DFT results

| compound | space group | case | functional | remark | result |
|---|---|---|---|---|---|
| Sc5O2 (100) | #15 | - | r²SCAN | - | vacuum work function 2.89 eV |
| Sc5Ir3 | P63/mcm | - | r²SCAN | - | calculated density 8.72 g/cm³; energy above the convex hull of competing phases 42 meV per atom; E_coh 6.07 eV/atom; DOS at E_F 0.66 per eV per atom |
| RbPt4Si4 (130) | #87 | - | r²SCAN | - | vacuum work function 3.69 eV |
| alpha-copper gallium oxide | - | - | r²SCAN | no self-trapped carrier was found | energy gain on self-trapping of an excess electron 0.00 eV |
| Cu4Si | #87 | C at an interstitial site | r²SCAN | - | binding energy of a single interstitial C atom -2.71 eV; effective volume of one added carbon atom 10.3 Å3; M_tot(host cell + one C atom) − M_tot(host cell) 0.00 μB |
| Tl2Pb2Se3 | #12 | neutral Se-site vacancy | r2SCAN+rVV10 | - | change in net spin moment caused by a single vacancy 0.00 μB |
| TiMoN2 | P-6m2 | (20-23) surface | r²SCAN | - | specific surface energy 2.55 J/m² |
| BiCd15Se16 | #229 | - | B3LYP | - | atomic volume 24.7 Å³/atom |
| Be2Si2SbP3 | C2 | - | r²SCAN | - | atomic volume 18.4 Å³/atom |
| Sc4C3 | #220 | anion: C | r²SCAN | - | reaction energy for hydrolysis to CH4 -4.17 eV per H₂O |
| Ti2MoPd | P4/mmm | (103) surface | r2SCAN+rVV10 | - | vacuum work function 4.20 eV |
| defect chalcopyrite mercury gallium selenide | - | - | r²SCAN | - | ΔH_f -0.60 eV/atom |
| C15 CaPt2 | Fd-3m | - | RPBE | - | ΔE_O (RPBE) -0.54 eV; adsorption energy of OH calculated with the RPBE functional -1.12 eV; ΔE(*O) − ΔE(*OH) (GGA-RPBE) 0.59 eV |
| SnGeSe2 | #26 | scheme: MBD-FI, parts: layers | HSE06 without dispersion (on r2SCAN+rVV10's structures) | - | exfoliation energy per unit area from dispersion-uncorrected HSE06 11.5 meV Å⁻² |
| Lu4HfN5 (110) | #139 | - | r²SCAN | - | specific surface energy 1.38 J/m² |
| Ca3Pt3Ga | #63 | - | revTPSS | - | atomic volume 21.7 Å³/atom |
| ThCr2Si2-type SrCo2Si2 | - | - | r²SCAN | - | calculated density 5.25 g/cm³; energy above the convex hull of competing phases -10 meV per atom; E_coh 4.56 eV/atom; DOS at E_F 0.31 per eV per atom |
| CuNbO3F | P-1 | - | r2SCAN+U | - | ΔH_f -2.35 eV/atom |
| NiFeSiO4 | #62 | - | r2SCAN+U | - | ΔH_f -2.14 eV/atom |
| Zn18NbW17N36 | P-6m2 | (0001) surface | r²SCAN | - | specific surface energy 1.76 J/m² |
| YRuSi2 | #11 | - | GGA-PBEsol | - | ΔH_f -0.89 eV/atom |
| ScTcGe2 | #71 | - | r²SCAN | - | ΔH_f -0.61 eV/atom |
| Nd2MnRhO6 | #14 | - | HSE | 4f levels left out | calculated E_g (direct) 1.99 eV |
| Sr3Al2O6 | I4/mmm | - | an estimate of Ce³⁺'s light (r2SCAN+U ΔSCF and a learned potential's force constants) | - | estimated Ce³⁺ Stokes shift 0.23 eV; estimated FWHM of each of the two Ce³⁺ emission bands at 300 K 213 meV |